Calculated properties

With WC, we obtain for Ti9In2GaN3 (P-3m1) (remark: doubtful: it includes the strain energy of another functional's geometry) an E_f of -1.00 eV per atom.
Calculations on cubic Ba2IrN6 (Fm-3m) with HSE06 yield an E_f of 1.69 eV per atom.
With PBEsol+D3, we obtain for trigonal Ba3OS2 (P-3m1) (ordered P3m1 structure with 17% unlike-atom pairs) (remark: doubtful: it includes the strain energy of another functional's geometry) an E_f of -2.46 eV per atom.
Calculations on Ru5Ge2Si3 (P2/m) with MACE-MPA-0 (machine-learned potential) yield an E_f of -0.47 eV per atom.
Calculations on Al4N2PSb (Amm2) with TM (remark: doubtful: it includes the strain energy of another functional's geometry) yield an E_f of -0.45 eV per atom.
Calculations on orthorhombic Ni3Al (Cmmm) with r²SCAN yield an E_f of -0.34 eV per atom. Experimentally, Ni3Al (L1_2, Pm-3m) has a formation enthalpy of -36.6 kcal/mol.
With TM, we obtain for tetragonal Ag2Cu2TiS4 (I-42m) an E_f of -0.51 eV per atom.
With vdW-DF-C09, we obtain for orthorhombic LaCuAg3Si2 (Amm2) (remark: doubtful: it includes the strain energy of another functional's geometry) an E_f of -0.31 eV per atom.
With PBEsol, we obtain for cubic BaAu (Pm-3m) an E_f of -0.63 eV per atom.
With r2SCAN+D3(BJ), we obtain for trigonal V2Pt2Se7Te (P3m1) (FM state) an E_f of -0.56 eV per atom.
With r²SCAN, we obtain for tetragonal TaCo4Ge6 (I-42m) an E_f of -0.03 eV per atom.
With SevenNet-0 (machine-learned potential), we obtain for tetragonal Pt2Cu3 (I4/mmm) an E_f of -0.14 eV per atom.
Calculations on monoclinic Mg2SnO3 (P2/m) with r²SCAN yield an E_f of -2.04 eV per atom.
Calculations on monoclinic Pt6TeSe7 (Cm) with rev-vdW-DF2 (remark: doubtful: it includes the strain energy of another functional's geometry) yield an E_f of -0.30 eV per atom.
Calculations on tetragonal Sr3TiSiO7 (I4mm) with HSE06 yield an E_f of -3.03 eV per atom.
With MACE-MPA-0 (machine-learned potential), we obtain for tetragonal Y6In3O2 (I4/mmm) an E_f of -1.36 eV per atom.
Calculations on orthorhombic Ti3NbMn4 (Fmmm) with r²SCAN (remark: doubtful: it includes the strain energy of another functional's geometry) yield an E_f of -0.05 eV per atom.
With optB88-vdW, we obtain for Au2AgSb (P4/mmm) an E_f of 0.24 eV per atom.
With r2SCAN+SOC, we obtain for hexagonal TlLuTe2 (P63/mmc) an E_f of -1.13 eV per atom.
Calculations on tetragonal Ca3PBrCl2 (P4/mmm) with revTPSS yield an E_f of -2.02 eV per atom.
With r²SCAN, we obtain for rhombohedral Ga4NAs2Sb (R3m) an E_f of -0.13 eV per atom.
Calculations on LaBiO4 (C2/c) with PBEsol yield an E_f of -2.08 eV per atom.
Calculations on Mg3LuTi2N3O3 (C2/m) with SevenNet-0 (machine-learned potential) yield an E_f of -2.05 eV per atom.
With WC, we obtain for tetragonal NaAlGeSe4 (I-4) an E_f of -0.67 eV per atom.